Ba₂HoUO₆ (I4/m) | HSE06 (remark: 4f moments left out) | size of the largest magnetic moment inside any uranium atomic sphere 0.88 μB